DFT results

When LaPt3Au (Imm2) is calculated with DFT-HSE06 (remark: doubtful: the cell and its end members may not have kept one structure), the mixing energy relative to LaAu4 and LaPt4 in the I4/mmm structure is -8.619 meV atom⁻¹.